Relaxed structures from a DFT study of a Si dangling bond (backed by three Si, a centre of the Pb family) near the interface of SiO2 on Si0.75Ge0.25(110) strained to Si

They can include metastable forms and reference structures, such as a clean host or a free molecule. Learned potentials proposed many of the starting structures, and made any amorphous part.

A reaction's end (Ge24H7O74Si128, net moment 1 μB), relaxed in r2SCAN:
233
Lattice="10.8886 0 0 0 11.5491 0 -0.1192 0.8476 31.2664" pbc="T T T"
Si 1.482 4.092 0.548
Si 7.934 2.192 0.643
Si 7.934 6.098 0.614
Si 1.435 0.362 0.666
Si 2.853 6.017 0.697
Si 1.411 7.855 0.691
Si 2.889 2.21 0.79
Si 6.656 4.15 0.825
Si 6.676 8.064 0.824
Si 8.061 9.95 0.8
Si 6.644 0.247 0.859
Si 2.567 9.884 0.897
Si 10.841 0.316 2.528
Si 9.464 2.225 2.474
Si 10.876 4.136 2.452
Si 9.441 6.032 2.47
Ge 10.857 7.946 2.594
Si 9.507 9.924 2.621
Si 4.011 6.048 2.724
Si 4.005 9.917 2.725
Si 5.345 0.274 2.78
Si 4.03 2.194 2.799
Ge 5.395 4.131 2.814
Ge 5.383 7.988 2.788
Si 1.216 0.285 4.539
Si 8.144 2.206 4.484
Si 1.261 4.176 4.491
Si 8.176 6.049 4.517
Si 6.772 0.304 4.623
Si 2.65 6.054 4.617
Si 1.277 7.943 4.614
Ge 2.618 9.909 4.647
Ge 8.162 9.909 4.61
Ge 2.59 2.213 4.651
Si 6.837 4.137 4.676
Si 6.804 7.949 4.676
Si 10.84 0.252 6.516
Ge 9.461 2.183 6.492
Ge 10.859 4.167 6.504
Si 4.068 6.052 6.51
Si 9.483 6.099 6.474
Si 5.443 0.266 6.567
Ge 4.062 2.22 6.595
Si 5.453 4.156 6.567
Si 5.415 7.981 6.575
Si 10.851 7.988 6.556
Si 4.07 9.91 6.577
Si 9.502 9.899 6.586
Ge 8.113 6.075 8.433
Ge 1.333 0.276 8.478
Si 6.781 0.276 8.493
Si 2.69 2.229 8.539
Si 8.116 2.2 8.479
Si 1.327 4.119 8.483
Si 6.766 4.114 8.496
Ge 2.706 6.064 8.481
Si 1.325 8.013 8.482
Si 6.737 8.023 8.523
Si 2.728 9.887 8.511
Si 8.137 9.91 8.502
Si 9.486 2.197 10.397
Si -0.017 4.094 10.414
Si 4.073 6.098 10.438
Ge 9.542 6.074 10.408
Si 0.014 8.03 10.439
Si 9.51 9.91 10.414
Si -0.038 11.83 10.445
Ge 5.4 11.824 10.45
Si 4.007 2.21 10.468
Ge 5.409 4.134 10.463
Si 5.424 7.998 10.48
Si 4.029 9.871 10.471
Si 8.132 2.2 12.327
Si 2.676 2.196 12.399
Si 1.317 4.111 12.354
Si 6.781 4.103 12.415
Ge 2.675 6.073 12.36
Ge 8.133 6.062 12.393
Si 1.305 8.027 12.41
Si 6.741 8 12.433
Si 2.706 9.906 12.423
Ge 8.16 9.907 12.388
Si 1.343 11.813 12.364
Si 6.774 11.844 12.405
Si 4.058 2.179 14.309
Ge 9.524 2.223 14.258
Si 5.427 4.08 14.335
Si 0.01 4.159 14.3
Ge 4.102 6.074 14.334
Si 9.531 6.07 14.313
Si 5.42 11.831 14.329
Si -0.027 7.988 14.357
Si 5.425 8.042 14.392
Si 4.03 9.929 14.395
Si 9.487 9.873 14.376
Ge 0.019 11.786 14.356
Si 1.46 4.103 16.156
Ge 8.081 6.06 16.206
Si 2.781 2.172 16.269
Ge 8.203 2.197 16.276
Si 6.743 4.096 16.271
Si 2.731 6.039 16.269
Si 8.083 9.914 16.262
Si 6.757 11.831 16.261
Si 1.357 11.853 16.345
Ge 1.312 7.978 16.366
Si 6.697 8.025 16.384
Si 2.715 9.928 16.385
Si 0.191 4.195 18.07
Si 9.522 5.942 18.061
Si 4.116 2.183 18.222
Si 9.669 2.325 18.183
Si 5.446 4.112 18.241
Si 4.037 5.994 18.206
Si 9.418 9.967 18.168
Si 5.455 11.799 18.219
Si 10.675 7.974 18.255
Si -0.03 11.812 18.268
Si 5.298 7.948 18.356
Si 4.006 9.974 18.386
H 3.195 2.173 19.4
O 8.633 2.751 19.399
O 8.612 5.507 19.377
O 1.048 4.341 19.492
O 6.439 11.734 19.546
O 6.39 4.113 19.605
O 3.108 6 19.568
O 8.529 10.092 19.561
O 0.854 11.581 19.644
O 6.126 7.674 19.784
O 3.132 10.265 19.772
Si 7.969 4.129 19.941
Si 1.916 5.343 20.427
Si 0.282 7.922 20.534
Si 7.435 10.856 20.46
Si 1.776 10.642 20.588
O 1.016 6.547 21.024
O 1.079 9.251 21.026
H 9.849 7.955 21.191
Si 6.126 8.188 21.308
O 6.661 9.715 21.315
O 8.272 4.125 21.506
O 8.11 11.883 21.513
O 2.518 4.508 21.665
O 4.64 8.21 21.976
O 1.977 11.458 21.964
O 6.994 7.21 22.294
O 3.131 2.099 22.595
O 4.979 3.988 22.571
Si 3.383 3.692 22.724
Si 7.727 0.835 22.998
O 6.637 2.018 22.995
Si 8.746 4.6 22.95
O 9.204 6.162 23.023
Si 2.113 0.979 23.16
O 9.994 3.723 23.455
Si 8.111 7.274 23.48
Si 6.111 3.416 23.594
Si 4.455 8.329 23.577
O 0.742 1.693 23.653
O 8.424 8.869 23.656
O 9.062 1.273 23.771
O 7.395 4.374 23.843
O 7.035 11.176 23.79
O 3.2 9.257 23.952
Si 10.236 2.292 24.176
O 4.14 6.853 24.192
O 5.815 8.937 24.236
O 2.957 4.065 24.255
Si 7.231 9.715 24.398
O 2.713 11.768 24.47
H 0.404 9.203 24.661
O 0.801 10.053 24.855
Si 2.402 10.252 24.949
O 5.361 3.257 25.034
O 7.831 6.856 25.045
Si 3.916 3.791 25.539
Si 3.633 6.678 25.722
O 10.136 2.535 25.786
O 2.034 6.962 25.837
O 7.586 9.915 25.967
O 10.308 7.156 26.102
O 9.081 4.889 26.341
O 4.024 5.221 26.303
Si 8.824 6.484 26.272
O 3.269 2.677 26.497
O 2.905 10.001 26.481
H 6.64 12.245 26.479
O 4.418 7.811 26.563
Si 0.824 7.037 26.904
Si 9.473 3.441 26.95
Si 6.778 10.884 26.994
Si 4.099 9.233 27.247
O 5.333 10.24 27.255
O 8.14 2.802 27.628
O 8.16 7.065 27.627
O 1.408 1.299 27.788
Si 2.674 2.29 27.931
O 0.893 5.764 27.871
O 1.029 8.312 27.869
O 10.495 3.583 28.203
O 7.507 10.9 28.437
O 9.903 12.027 28.551
O 2.193 3.636 28.698
O 9.714 9.448 28.707
O 3.775 1.498 28.822
Si 0.808 4.468 28.81
O 3.827 8.834 28.813
O 7.419 4.972 28.915
Si 7.468 3.372 28.991
Si 7.465 6.567 28.989
Si 0.38 9.176 29.047
Si 0.57 12.132 28.959
O 5.929 2.898 29.074
O 5.949 7.159 29.096
O 1.176 10.612 29.127
Si 8.954 10.826 29.098
Si 4.75 7.942 29.829
Si 4.816 2.095 29.912
H 2.975 10.566 29.854
O 8.312 2.923 30.311
O 8.34 7.011 30.287
O 0.7 1.327 30.388
O 0.559 4.872 30.354
O 0.51 8.507 30.505
O 3.774 6.964 30.655
H 4.339 10.281 30.694
O 3.474 10.794 30.669
O 8.869 10.911 30.701
O 5.566 0.939 30.76
O 5.418 9.067 30.827
O 3.974 3.04 30.914
H 5.561 5.019 30.974

A reaction's end (Ge24H7O74Si128, net moment 1 μB), relaxed in r2SCAN:
233
Lattice="10.8886 0 0 0 11.5491 0 -0.1192 0.8476 31.2664" pbc="T T T"
Si 1.501 4.037 0.524
Si 7.993 2.19 0.632
Si 3.077 2.268 0.589
Si 2.858 5.988 0.655
Si 8.024 6.125 0.656
Si 1.447 7.854 0.65
Si 1.311 0.238 0.795
Si 6.676 0.27 0.839
Si 6.762 4.176 0.824
Si 2.656 9.871 0.751
Si 8.048 9.94 0.806
Si 6.709 8.032 0.87
Si 9.48 2.22 2.495
Si 0.045 4.094 2.463
Si 9.532 6.013 2.48
Si 10.761 0.267 2.629
Ge 0.02 7.95 2.591
Si 5.349 0.206 2.745
Si 4.039 2.125 2.703
Si 4.03 6.007 2.688
Si 3.969 9.87 2.708
Si 9.467 9.874 2.658
Ge 5.412 4.08 2.763
Ge 5.376 7.965 2.803
Si 8.129 2.18 4.478
Si 1.294 4.137 4.49
Si 8.19 6.012 4.49
Si 1.222 0.249 4.57
Si 6.762 0.263 4.604
Ge 2.615 2.173 4.584
Si 6.826 4.108 4.65
Si 2.671 6.024 4.589
Si 1.305 7.926 4.618
Ge 8.13 9.855 4.631
Si 6.791 7.897 4.69
Ge 2.636 9.889 4.656
Si 10.835 0.223 6.528
Ge 9.449 2.148 6.482
Si 5.447 4.122 6.549
Ge 10.86 4.122 6.488
Si 4.056 6.016 6.509
Si 9.486 6.06 6.461
Si 10.851 7.954 6.548
Si 5.444 0.237 6.553
Ge 4.056 2.182 6.557
Si 5.408 7.937 6.586
Si 4.073 9.877 6.576
Si 9.496 9.863 6.582
Ge 8.112 6.037 8.421
Ge 1.328 0.245 8.484
Si 6.779 0.245 8.483
Si 2.688 2.197 8.511
Si 8.111 2.17 8.471
Si 1.316 4.08 8.479
Si 6.758 4.08 8.485
Ge 2.692 6.025 8.475
Si 1.32 7.974 8.479
Si 6.737 7.981 8.528
Si 2.722 9.852 8.507
Si 8.132 9.875 8.5
Si 9.473 2.167 10.399
Si -0.027 4.064 10.41
Ge 9.529 6.04 10.399
Si 4.06 6.064 10.427
Si 0.001 7.999 10.434
Si 9.497 9.88 10.418
Ge 5.393 11.795 10.44
Si 10.838 11.8 10.447
Si 3.998 2.182 10.45
Ge 5.402 4.105 10.452
Si 5.415 7.965 10.48
Si 4.022 9.843 10.472
Si 8.118 2.175 12.328
Si 2.667 2.17 12.386
Si 1.306 4.083 12.351
Si 6.767 4.077 12.409
Ge 2.663 6.047 12.352
Ge 8.121 6.035 12.386
Si 1.294 8.002 12.409
Si 6.73 7.974 12.437
Si 2.694 9.883 12.42
Ge 8.146 9.882 12.39
Si 1.331 11.789 12.365
Si 6.76 11.817 12.4
Si 4.043 2.157 14.299
Ge 9.505 2.203 14.263
Si -0.004 4.136 14.298
Si 5.412 4.058 14.327
Si 9.517 6.047 14.311
Ge 4.086 6.052 14.331
Si 5.406 11.811 14.323
Si -0.042 7.966 14.357
Si 5.414 8.018 14.397
Si 4.019 9.905 14.39
Si 9.472 9.851 14.378
Ge 0.002 11.767 14.354
Si 1.442 4.087 16.158
Ge 8.069 6.04 16.204
Si 2.762 2.155 16.257
Ge 8.189 2.182 16.286
Si 6.726 4.079 16.264
Si 2.713 6.024 16.264
Si 8.071 9.898 16.268
Si 1.338 11.836 16.342
Si 6.744 11.815 16.256
Ge 1.291 7.961 16.367
Si 6.686 8.006 16.389
Si 2.698 9.911 16.377
Si 0.177 4.186 18.078
Si 9.505 5.931 18.066
Si 4.095 2.167 18.21
Si 9.653 2.319 18.201
Si 5.42 4.098 18.227
Si 4.021 5.986 18.2
Si 9.402 9.964 18.181
Si 5.442 11.789 18.212
Si 10.655 7.966 18.262
Si -0.041 11.804 18.276
Si 5.285 7.935 18.364
Si 3.998 9.96 18.374
H 3.17 2.156 19.384
O 8.627 2.752 19.422
O 8.586 5.5 19.374
O 1.038 4.333 19.495
O 6.429 11.74 19.535
O 6.366 4.095 19.584
O 3.085 6.001 19.555
O 8.518 10.106 19.573
O 0.853 11.575 19.642
O 6.094 7.675 19.8
O 3.121 10.247 19.753
Si 7.939 4.127 19.948
Si 1.906 5.338 20.43
Si 0.274 7.919 20.544
Si 7.417 10.871 20.47
Si 1.779 10.636 20.587
O 1.003 6.54 21.025
O 1.074 9.248 21.021
H 9.838 7.956 21.194
Si 6.104 8.2 21.325
O 6.635 9.728 21.309
O 8.19 4.149 21.518
O 8.079 11.907 21.519
O 2.525 4.508 21.658
O 2.013 11.455 21.949
O 4.624 8.227 22.002
O 6.984 7.226 22.298
O 3.144 2.106 22.592
O 4.976 4.008 22.599
Si 3.38 3.7 22.736
Si 7.711 0.849 23.016
O 6.615 2.027 23.032
Si 8.712 4.607 22.956
O 9.181 6.166 23.017
Si 2.121 0.983 23.146
O 9.978 3.722 23.395
Si 8.106 7.293 23.482
O 0.732 1.695 23.578
Si 6.09 3.424 23.637
Si 4.452 8.351 23.609
O 8.425 8.887 23.646
O 9.052 1.286 23.779
O 7.026 11.18 23.794
O 7.386 4.37 23.884
O 3.212 9.293 23.988
Si 10.245 2.305 24.135
O 4.131 6.878 24.222
O 5.828 8.938 24.25
O 2.928 4.076 24.256
Si 7.239 9.725 24.412
O 2.695 11.792 24.474
H 0.365 9.237 24.881
O 0.797 10.093 24.851
O 7.84 6.885 25.05
Si 2.396 10.28 24.981
O 5.314 3.264 25.064
Si 3.865 3.808 25.56
O 10.211 2.584 25.738
Si 3.622 6.71 25.754
O 2.024 6.998 25.861
O 7.609 9.935 25.973
O 10.315 7.243 26.11
O 9.152 4.944 26.302
O 3.993 5.241 26.315
Si 8.847 6.534 26.274
H 6.697 0.73 26.477
O 3.165 2.722 26.515
O 2.889 10.028 26.514
O 4.399 7.843 26.598
Si 9.549 3.492 26.901
Si 0.822 7.114 26.933
Si 6.79 10.914 26.991
O 5.326 10.294 27.184
Si 4.103 9.279 27.276
O 8.235 2.835 27.58
O 8.175 7.098 27.628
O 0.864 5.864 27.93
O 1.041 8.396 27.879
O 1.404 1.377 27.985
Si 2.667 2.377 28.004
O 10.556 3.628 28.162
O 7.484 10.906 28.45
O 9.865 12.063 28.596
O 2.219 3.752 28.748
O 9.686 9.456 28.695
O 3.842 1.669 28.844
Si 0.809 4.541 28.826
O 6.046 2.97 28.936
O 3.906 8.897 28.856
Si 7.591 3.397 28.958
O 7.616 4.998 28.952
Si 7.498 6.592 29
O 5.945 7.087 29.055
Si 0.351 9.214 29.075
Si 8.933 10.832 29.107
Si 0.515 12.168 29.092
O 1.089 10.652 29.217
Si 4.795 7.921 29.838
Si 4.945 2.26 29.861
H 3.582 10.378 30.013
O 8.368 2.891 30.303
O 8.336 7.097 30.304
O 0.502 4.883 30.378
O 0.468 8.486 30.512
O 0.507 1.313 30.564
O 3.76 6.938 30.605
O 5.665 1.098 30.713
O 8.86 10.869 30.715
O 3.524 11.005 30.744
O 4.276 3.363 30.857
H 5.733 5.153 30.934
O 5.529 8.914 30.87
H 2.637 1.814 31.136

A reaction's end (Ge24H7O74Si128, net moment 1 μB), relaxed in HSE06:
233
Lattice="10.8886 0 0 0 11.5491 0 -0.1192 0.8476 31.2664" pbc="T T T"
Si 1.473 4.087 0.56
Si 7.968 6.062 0.648
Si 1.452 0.352 0.674
Si 7.923 2.166 0.654
Si 2.847 6.013 0.681
Si 1.416 7.854 0.663
Si 2.883 2.217 0.81
Si 6.666 4.134 0.847
Si 2.604 9.872 0.837
Si 8.045 9.929 0.81
Si 6.617 0.222 0.882
Si 6.714 8.008 0.874
Si 10.854 0.308 2.541
Si 9.457 2.203 2.485
Si -0.005 4.11 2.468
Si 9.477 6.013 2.482
Ge 10.876 7.95 2.595
Si 9.508 9.927 2.623
Si 4.003 6.039 2.716
Si 3.983 9.892 2.733
Si 5.329 0.252 2.802
Si 4.029 2.183 2.811
Ge 5.393 4.12 2.828
Ge 5.38 7.975 2.811
Si 8.138 2.194 4.484
Si 1.269 4.16 4.493
Si 8.184 6.045 4.509
Si 1.217 0.272 4.551
Si 6.773 0.291 4.629
Si 2.648 6.041 4.611
Si 1.283 7.934 4.62
Ge 8.165 9.901 4.613
Ge 2.592 2.198 4.665
Si 6.848 4.135 4.679
Si 6.81 7.94 4.688
Ge 2.615 9.899 4.663
Si 10.84 0.247 6.52
Ge 9.46 2.18 6.49
Ge 10.863 4.161 6.502
Si 4.075 6.052 6.5
Si 9.485 6.095 6.468
Si 5.453 0.263 6.573
Ge 4.075 2.221 6.601
Si 5.465 4.159 6.567
Si 5.423 7.978 6.583
Si 10.852 7.981 6.557
Si 4.082 9.91 6.578
Si 9.506 9.894 6.586
Ge 8.114 6.076 8.425
Ge 1.343 0.282 8.474
Si 6.792 0.278 8.491
Si 2.697 2.235 8.538
Si 8.119 2.202 8.477
Si 1.335 4.121 8.477
Si 6.772 4.114 8.492
Ge 2.711 6.066 8.469
Si 1.334 8.015 8.474
Si 6.745 8.027 8.526
Si 2.733 9.887 8.507
Si 8.142 9.911 8.501
Si -0.033 0.289 10.438
Si 9.494 2.205 10.387
Si -0.008 4.099 10.405
Si 4.081 6.107 10.424
Ge 9.553 6.082 10.394
Si 0.023 8.041 10.428
Si 9.52 9.918 10.406
Ge 5.406 11.83 10.442
Si 4.012 2.217 10.462
Ge 5.415 4.14 10.455
Si 5.431 8.005 10.478
Si 4.037 9.875 10.464
Si 8.137 2.211 12.311
Si 1.325 4.121 12.342
Ge 2.68 6.086 12.345
Si 1.352 11.823 12.35
Si 2.681 2.205 12.389
Si 6.788 4.113 12.403
Ge 8.14 6.072 12.378
Si 1.312 8.042 12.397
Si 6.748 8.011 12.427
Si 2.712 9.917 12.41
Ge 8.166 9.917 12.378
Si 6.782 11.856 12.394
Ge 9.532 2.236 14.24
Si 4.064 2.191 14.291
Si 5.432 4.09 14.316
Si 0.018 4.174 14.285
Ge 4.111 6.088 14.319
Si 9.54 6.084 14.296
Si -0.022 8.001 14.341
Ge 0.025 11.797 14.339
Si 5.425 11.846 14.313
Si 5.434 8.059 14.387
Si 4.039 9.943 14.378
Si 9.492 9.883 14.365
Si 1.47 4.117 16.136
Si 2.787 2.186 16.247
Si 6.753 4.108 16.242
Ge 8.084 6.077 16.184
Si 6.763 11.844 16.242
Ge 8.21 2.21 16.258
Si 2.737 6.053 16.253
Ge 1.313 7.992 16.35
Si 8.086 9.928 16.251
Si 1.364 11.868 16.325
Si 6.698 8.042 16.383
Si 2.716 9.943 16.361
Si 0.199 4.213 18.048
Si 9.525 5.955 18.038
Si 4.127 2.198 18.191
Si 9.681 2.344 18.162
Si 5.459 4.121 18.205
Si 4.047 5.998 18.186
Si 10.667 7.992 18.235
Si 9.418 9.992 18.159
Si -0.021 11.831 18.249
Si 5.456 11.81 18.195
Si 5.286 7.963 18.354
Si 4.002 9.992 18.362
H 3.211 2.195 19.37
O 8.657 2.767 19.385
O 8.62 5.514 19.351
O 1.049 4.359 19.471
O 6.428 11.737 19.526
O 6.405 4.115 19.563
O 3.13 5.976 19.553
O 8.533 10.129 19.551
O 0.86 11.609 19.625
O 3.13 10.295 19.745
O 6.078 7.695 19.8
Si 7.978 4.139 19.915
Si 1.923 5.35 20.407
Si 7.426 10.875 20.447
Si 0.294 7.939 20.509
Si 1.778 10.666 20.566
O 1.041 6.571 20.988
O 1.085 9.272 20.987
H 9.871 7.962 21.183
Si 6.11 8.212 21.321
O 6.661 9.73 21.299
O 8.257 4.142 21.483
O 8.078 11.908 21.505
O 2.499 4.519 21.658
O 4.641 8.247 22.021
O 1.969 11.466 21.952
O 6.983 7.238 22.3
O 3.088 2.113 22.593
O 4.949 3.981 22.567
Si 3.353 3.7 22.72
Si 8.716 4.606 22.933
Si 7.698 0.839 22.995
O 6.603 2.015 23.014
O 9.177 6.164 23.016
Si 2.079 0.985 23.151
O 9.955 3.721 23.444
Si 8.097 7.28 23.487
O 0.701 1.689 23.63
Si 6.079 3.42 23.592
Si 4.463 8.36 23.621
O 8.426 8.869 23.673
O 9.029 1.277 23.772
O 7.362 4.381 23.815
O 7.023 11.168 23.778
O 3.224 9.3 24.004
Si 10.205 2.294 24.165
O 2.935 4.082 24.249
O 4.13 6.896 24.248
O 5.832 8.936 24.281
Si 7.243 9.724 24.412
O 2.676 11.794 24.472
H 0.428 9.193 24.693
O 0.806 10.05 24.883
O 5.333 3.282 25.035
O 7.822 6.853 25.049
Si 2.399 10.284 24.983
Si 3.886 3.81 25.536
O 10.12 2.54 25.774
Si 3.596 6.699 25.762
O 1.996 6.963 25.855
O 7.61 9.957 25.97
O 10.283 7.142 26.125
O 9.052 4.879 26.337
O 3.991 5.233 26.309
Si 8.802 6.473 26.28
H 6.615 0.721 26.462
O 3.235 2.696 26.492
O 2.902 10.052 26.519
O 4.335 7.82 26.658
Si 9.469 3.442 26.945
Si 0.795 7.046 26.93
Si 6.778 10.915 26.985
O 5.344 10.243 27.231
Si 4.086 9.276 27.29
O 8.136 7.041 27.636
O 8.154 2.794 27.65
O 1.41 1.299 27.828
Si 2.657 2.311 27.932
O 0.88 5.791 27.915
O 0.992 8.327 27.881
O 10.497 3.601 28.186
O 7.493 10.953 28.431
O 9.891 12.045 28.577
O 2.182 3.655 28.697
O 9.666 9.455 28.716
O 3.793 1.561 28.815
Si 0.797 4.478 28.823
O 7.434 4.954 28.943
O 3.882 8.937 28.896
Si 7.517 3.362 29.027
Si 7.441 6.549 28.998
Si 0.561 12.125 28.99
O 5.909 7.102 29.054
Si 0.332 9.186 29.06
O 1.114 10.606 29.147
Si 8.933 10.846 29.103
O 5.991 2.862 29.15
Si 4.8 2.147 29.928
Si 4.785 7.925 29.859
H 3.567 10.15 29.95
O 8.359 2.922 30.345
O 8.297 7.008 30.3
O 0.688 1.322 30.416
O 0.546 4.85 30.372
O 0.461 8.505 30.514
O 3.749 6.962 30.628
O 3.539 10.823 30.682
O 8.826 10.918 30.703
H 4.399 11.355 30.738
O 5.433 0.906 30.803
O 3.974 3.087 30.93
O 5.529 8.937 30.864
H 5.578 5.038 30.992

A reaction's end (Ge24H7O74Si128, net moment 1 μB), relaxed in HSE06:
233
Lattice="10.8886 0 0 0 11.5491 0 -0.1192 0.8476 31.2664" pbc="T T T"
Si 1.511 4.091 0.543
Si 7.981 6.099 0.638
Si 1.434 7.886 0.638
Si 1.41 0.355 0.674
Si 7.96 2.188 0.659
Si 2.857 6.037 0.659
Si 2.611 9.919 0.673
Si 2.882 2.188 0.785
Si 6.7 4.153 0.84
Si 8.047 9.951 0.82
Si 6.652 0.263 0.875
Si 6.711 8.029 0.884
H 4.788 9.854 1.16
Si 10.846 0.329 2.548
Si 9.489 2.241 2.491
Si 0.031 4.136 2.463
Si 9.501 6.032 2.473
Ge 0.016 7.962 2.579
Si 4.075 9.907 2.567
Si 9.53 9.93 2.621
Si 4.021 6.045 2.702
Si 5.359 0.296 2.801
Si 4.043 2.203 2.791
Ge 5.412 4.135 2.81
Ge 5.417 7.953 2.852
Si 1.247 0.28 4.536
Si 8.158 2.216 4.484
Si 1.287 4.173 4.495
Si 8.218 6.043 4.505
Si 6.791 0.31 4.629
Ge 2.614 2.214 4.649
Si 2.675 6.05 4.6
Si 1.312 7.947 4.605
Ge 2.658 9.906 4.613
Ge 8.18 9.912 4.604
Si 6.853 4.146 4.671
Si 6.846 7.937 4.715
Si -0.022 0.243 6.505
Ge 9.479 2.174 6.482
Ge -0.012 4.157 6.501
Si 4.084 6.052 6.502
Si 9.512 6.096 6.469
Si -0.015 7.991 6.544
Si 4.095 9.905 6.549
Si 5.465 0.266 6.564
Ge 4.081 2.215 6.591
Si 5.47 4.155 6.561
Si 5.439 7.975 6.588
Si 9.519 9.896 6.574
Ge 8.129 6.071 8.42
Ge 1.353 0.271 8.469
Si 6.798 0.27 8.488
Si 2.708 2.226 8.531
Si 8.132 2.193 8.465
Si 1.343 4.111 8.482
Si 6.783 4.107 8.488
Ge 2.72 6.058 8.468
Si 1.344 8.007 8.47
Si 6.755 8.015 8.533
Si 2.748 9.879 8.488
Si 8.153 9.904 8.492
Si 9.493 2.191 10.387
Si -0.008 4.088 10.404
Si 4.083 6.093 10.421
Ge 9.552 6.069 10.393
Si 0.024 8.029 10.423
Si 9.519 9.906 10.406
Si -0.03 11.824 10.432
Ge 5.41 11.818 10.44
Si 4.017 2.206 10.461
Ge 5.422 4.129 10.451
Si 5.435 7.994 10.481
Si 4.04 9.865 10.46
Si 8.137 2.196 12.311
Si 1.324 4.104 12.341
Ge 2.68 6.071 12.341
Si 1.35 11.808 12.348
Si 2.681 2.19 12.385
Si 6.788 4.097 12.403
Ge 8.14 6.058 12.378
Si 1.312 8.028 12.397
Si 6.748 7.998 12.433
Si 2.712 9.904 12.407
Ge 8.167 9.903 12.378
Si 6.78 11.839 12.395
Ge 9.527 2.22 14.24
Si 4.06 2.173 14.289
Si 5.426 4.074 14.314
Si 0.014 4.157 14.283
Ge 4.106 6.072 14.318
Si 9.537 6.069 14.299
Si -0.023 7.985 14.343
Ge 0.022 11.782 14.337
Si 5.421 11.828 14.311
Si 5.43 8.041 14.388
Si 4.034 9.924 14.377
Si 9.49 9.867 14.366
Si 1.465 4.101 16.134
Si 2.784 2.17 16.244
Si 6.744 4.092 16.242
Ge 8.076 6.061 16.183
Si 8.082 9.912 16.249
Si 6.758 11.828 16.239
Ge 8.204 2.195 16.256
Si 2.731 6.038 16.25
Si 1.361 11.852 16.322
Ge 1.307 7.975 16.353
Si 6.692 8.027 16.382
Si 2.713 9.926 16.362
Si 0.19 4.199 18.043
Si 9.517 5.94 18.037
Si 4.121 2.182 18.19
Si 9.674 2.329 18.161
Si 5.451 4.107 18.207
Si 4.042 5.986 18.184
Si 10.659 7.977 18.237
Si 9.414 9.978 18.158
Si -0.026 11.817 18.246
Si 5.454 11.797 18.194
Si 5.283 7.949 18.357
Si 3.999 9.98 18.366
O 8.611 5.498 19.346
H 3.2 2.177 19.364
O 8.649 2.753 19.379
O 1.042 4.347 19.46
O 3.112 5.973 19.538
O 8.534 10.124 19.547
O 6.432 11.729 19.516
O 6.399 4.099 19.56
O 0.858 11.594 19.614
O 3.127 10.29 19.742
O 6.082 7.68 19.792
Si 7.972 4.124 19.919
Si 1.915 5.337 20.402
Si 7.425 10.868 20.448
Si 0.288 7.926 20.514
Si 1.774 10.658 20.568
O 1.03 6.555 20.983
O 1.085 9.259 20.975
H 9.863 7.956 21.183
Si 6.111 8.197 21.317
O 6.655 9.718 21.283
O 8.254 4.126 21.482
O 8.074 11.904 21.502
O 2.499 4.498 21.636
O 1.955 11.464 21.946
O 4.639 8.23 22.004
O 6.991 7.224 22.286
O 3.075 2.102 22.594
O 4.942 3.962 22.552
Si 3.346 3.688 22.715
Si 8.705 4.591 22.938
Si 7.691 0.827 22.998
O 6.598 2.004 23.013
O 9.172 6.148 23.008
Si 2.067 0.975 23.158
O 9.94 3.703 23.448
Si 8.099 7.27 23.483
O 0.689 1.679 23.633
Si 6.064 3.406 23.592
Si 4.46 8.345 23.609
O 8.427 8.859 23.66
O 9.021 1.258 23.778
O 7.345 4.372 23.811
O 7.009 11.148 23.758
O 3.232 9.3 23.982
Si 10.193 2.28 24.178
O 2.923 4.093 24.231
O 4.114 6.882 24.223
O 5.839 8.908 24.256
Si 7.241 9.709 24.404
O 2.663 11.775 24.467
H 0.393 9.175 24.835
O 0.798 10.041 24.833
O 5.306 3.266 25.025
O 7.828 6.844 25.043
Si 2.39 10.261 24.974
Si 3.86 3.807 25.528
O 10.106 2.53 25.783
Si 3.603 6.7 25.751
O 2.007 6.98 25.862
O 7.611 9.952 25.956
O 10.296 7.131 26.104
O 9.058 4.877 26.337
O 3.987 5.23 26.296
Si 8.812 6.471 26.277
H 6.65 0.73 26.438
O 3.17 2.705 26.461
O 2.876 10.005 26.506
O 4.373 7.822 26.612
Si 0.798 7.035 26.931
Si 9.463 3.439 26.957
Si 6.773 10.921 26.964
O 5.323 10.271 27.152
Si 4.096 9.268 27.268
O 8.156 7.059 27.628
O 8.139 2.808 27.654
O 1.411 1.293 27.855
Si 2.668 2.297 27.93
O 0.894 5.767 27.896
O 0.952 8.31 27.894
O 10.498 3.594 28.192
O 7.466 10.941 28.419
O 9.86 12.05 28.567
O 3.86 1.57 28.734
O 2.19 3.637 28.711
O 9.618 9.441 28.726
Si 0.808 4.464 28.82
O 3.914 8.917 28.856
Si 7.494 3.388 29.025
O 7.492 4.985 28.956
Si 7.471 6.577 29.001
Si 0.53 12.127 28.997
O 5.95 2.97 29.125
O 5.943 7.127 29.075
Si 0.286 9.175 29.066
O 1.04 10.598 29.133
Si 8.904 10.849 29.097
Si 4.837 2.103 29.901
Si 4.793 7.951 29.852
H 3.551 10.363 29.945
O 8.343 2.931 30.339
O 8.332 7.039 30.302
O 0.624 1.335 30.426
O 0.563 4.859 30.369
O 0.434 8.492 30.522
O 3.761 6.967 30.615
O 3.327 11.064 30.568
O 8.802 10.928 30.699
O 5.638 0.992 30.751
O 3.959 3.002 30.917
O 5.509 8.941 30.899
H 5.596 5.031 30.998
